Computed values

orthorhombic diarsenic pentoxide, O vacancy, 4a site at (0.1, 0.32, 0.54) | r²SCAN with HSE06 band edges | (+2/+1) level relative to the valence band maximum 2.52 eV | (+2/+1) level's depth below the conduction band minimum 1.25 eV | (+1/0) level relative to the valence band maximum 2.56 eV | (+1/0) level's depth below the conduction band minimum 1.21 eV | (0/-1) level relative to the valence band maximum 3.23 eV | (0/-1) level's depth below the conduction band minimum 0.54 eV
CaCdSn2Se4 [P2/m], Cd vacancy | HSE06 | (0/-1) level relative to the valence band maximum 0.00 eV | (0/-1) level's depth below the conduction band minimum 0.27 eV | (-1/-2) level relative to the valence band maximum 0.00 eV | (-1/-2) level's depth below the conduction band minimum 0.27 eV
cubic BaZrO3 [Pm-3m], (110) surface, ending in half a plane of O over BaZrO, from the bulk band edges | r2SCAN | CBM depth below vacuum 2.5 eV
ErPtIn [P-62m], (11-21) surface, ending in 0.5 Pt (out of PtIn) over 2 Pt | r2SCAN | workfunction 3.9 eV
Mg2NiCu3 [R-3m], (01-12) surface, ending in half a plane of Cu over Mg | r2SCAN | outward shift δz of outer Cu atoms with respect to mid-slab -0.14 Å
Nb0.222V0.778Si2 [P6222], random alloy | r2SCAN | E_f -0.5 eV atom⁻¹
rhombohedral Cu3VSeS3 [R3m], (02-21) surface plane, V termination above 2 S and, on the other side, 3 Cu termination above S | r2SCAN | average surface energy 0.67 J/m^2 | isotropic part of the mean tensile surface stress 0.3 N/m
elemental silicon (Si), substitutional Au atom adjacent to a substitutional C atom | HSE06 | binding energy of the complex (> 0 is attractive) for (Au_Si-C_Si)^{+1} from Au_Si^{+1} + C_Si^{0} 0.51 eV | binding energy of the complex (> 0 is attractive) for (Au_Si-C_Si)^{0} from Au_Si^{0} + C_Si^{0} 0.44 eV | binding energy of the complex (> 0 is attractive) for (Au_Si-C_Si)^{-1} from Au_Si^{-1} + C_Si^{0} 0.52 eV
t-zirconium oxide, Zr-site Gd | DD-RSH-CAM (remark: 4f levels left out) | (+1/-1) level relative to the valence band maximum 1.87 eV | (+1/-1) level's depth below the conduction band minimum 4.79 eV
C6H8Ag2N4O6S [P-1], (1-11) surface, ending in Ag (out of AgC2HSO) over HN (out of HNO), O, CN, O (out of HNO), C2HSO (out of AgC2HSO) and 2 H | r²SCAN+rVV10 | surface LUMO depth below the bulk conduction band minimum 0.23 eV | direction-averaged surface stress (tensile positive) 0.0 N/m
La3Ir0.5Nb0.5O7 [Cmcm], random alloy | r2SCAN | average volume per atom 15 Å³ per atom
monoclinic La5Ir2O12 [C2/m], (001) surface plane, a half-occupied layer of Ir termination above 2 O, from the bulk band edges | HSE06 | valence band maximum below the vacuum level 5.9 eV
orthorhombic Ba2BiInS5 [Cmc21], (010) surface plane, S termination above S, from the bulk band edges | HSE06 | CBM depth below vacuum 4.0 eV
Bi2In4S9 [P-3c1], interstitial S | r²SCAN with HSE06 band edges (remark: further charges may be stable) | ZPL of the conduction-band-to-defect transition (initial charge state +2) 1.10 eV | relaxation energy for electron capture in charge state +2 0.98 eV
rhombohedral AgBiP2Se6 [R-3] | r²SCAN+rVV10 | E_f -0.2 eV atom⁻¹
TiS2 [P63/mmc] | HSE06 | computed band gap of the monolayer 0.79 eV
trirutile V2WO6, (001) surface plane, VO2 termination above WO2, from the bulk band edges | HSE06 | valence band maximum below the vacuum level 4.8 eV
tetragonal MgGa2SnAs4 [I-42m], Mg vacancy | r²SCAN+rVV10 with HSE06 band edges | (-1/-2) level relative to the valence band maximum 0.34 eV | (-1/-2) level's depth below the conduction band minimum 0.83 eV
orthorhombic MgPdPt2O6 [Cmmm], antisite Pd on the Mg sublattice | r²SCAN with HSE06 band edges | ZPL of the conduction-band-to-defect transition (initial charge state +1) 1.37 eV | relaxation energy for electron capture in charge state +1 0.10 eV | luminescence peak if a centre of charge +1 captures an electron radiatively 1.27 eV | emission FWHM at 300 K for electron capture in charge state +1 0.17 eV
SrCeBr6 [C2/c] | r²SCAN+rVV10 | monolayer thickness excluding van der Waals radii 3.21 Å | bulk interlayer spacing 6.22 Å | closest atomic contact between neighboring layers 3.82 Å
La3Nb0.2Sb0.8O7 [Cmcm], random alloy | r2SCAN | enthalpy of mixing -0.4 meV/atom | regular-solution interaction parameter -0.025 eV per shared site | crystal density 6.48 g/cm³ | departure of the cell volume from Vegard's law (positive if larger) 0.0 %
rhombohedral Ti3O2 [R-3c], (0001) surface plane, O termination above 3 Ti | r2SCAN | surface formation energy 2.1 J/m^2
BaMo2O2(P2O7)2 [P21/c], (10-2) surface, ending in O (out of 3 O) over 2 O (out of 3 O) and P, from the bulk band edges | HSE06 | valence band maximum below the vacuum level 8.9 eV
hexagonal ZrRuAs [P-62m] | r2SCAN | E_f -0.9 eV atom⁻¹